## rhombohedral ScAl<sub>3</sub>N<sub>4</sub> (space group R3m), (0001) in-plane biaxial strain of +1.5%, no out-of-plane cell relaxation
TASK results
theoretical band gap: 4.2 eV

## orthorhombic Ir<sub>3</sub>Ru (space group Imm2)
GGA-PBEsol results
theoretical band gap: 0.0 eV

## trigonal GaAlAsSb (space group P3m1)
TPSS results
theoretical direct gap E<sub>g</sub>,dir: 0.458 eV

## monoclinic Zr<sub>2</sub>S<sub>3</sub>Se (space group C2/m)
vdW-DF-C09 results
theoretical band gap: 0.6 eV

## tetragonal YGaO<sub>2</sub>S (space group P4mm), lattice fixed to that of YAlO<sub>2</sub>S
GGA-PBEsol results
theoretical band gap: 2.3 eV

## rutile SnO2 (space group P42/mnm), -3% uniaxial strain along [001], other dimensions held
rigid-ion Morse (force field) results
remark: without LO-TO splitting
highest Γ-point phonon frequency: 889 cm⁻¹
expt.: unstrained SnO2 (rutile, P42/mnm): highest zone-centre phonon 777 cm⁻¹ (single crystal, B2g mode)

## tetragonal AlB<sub>3</sub>N<sub>4</sub> (space group P-4m2), at a pressure of 12 GPa
r²SCAN results
lowest optical phonon frequency at Γ (imaginary shown as negative): 295.0 cm⁻¹
average κ<sub>L</sub> at 300 K: 281.5 W/(m K)
lattice thermal conductivity κ<sub>⊥</sub> (normal to c) at 300 K: 329.6 W/(m K)
phonon thermal conductivity along the c-axis at 300 K: 185.4 W/(m K)
mean phonon thermal conductivity κ<sub>ph</sub> at 300 K, excluding phonon-isotope scattering: 316.5 W/(m K)

## tetragonal PbCdSn<sub>2</sub>Sb<sub>4</sub> (space group I-4)
LDA results
remark: without LO-TO splitting
highest Γ-point phonon frequency: 171 cm⁻¹

## tetragonal Hf<sub>4</sub>PdCu (space group P4/mmm)
GGA-PBEsol results
density of states within about 0.2 eV of the Fermi energy: 0.579 states/eV per atom
Hill-averaged shear modulus G<sub>H</sub>: 54.55 GPa
polycrystalline Young's modulus (Hill): 144.7 GPa
C<sub>11</sub>: 223.2 GPa
C<sub>12</sub>: 72.62 GPa
C<sub>13</sub>: 124.5 GPa

## orthorhombic Cd<sub>4</sub>BeTe<sub>5</sub> (space group Imm2)
PET-MAD-S 1.6 (machine-learned potential) results
mean atomic volume: 32 A^3/atom

## orthorhombic chromium monoboride, shear strain of +1.5% between the [001] and [010] directions
GGA-PBEsol results
density of states within about 0.2 eV of the Fermi energy: 0.664 states/eV per atom
⟨v<sub>F</sub>⟩: 3.420 10⁵ m/s
strain energy: 1.358 meV/atom
τ: 3.578 GPa

## triclinic Ru<sub>3</sub>As<sub>7</sub>P<sub>5</sub> (space group P1)
r²SCAN results
m<sub>e</sub>*: 0.40 m0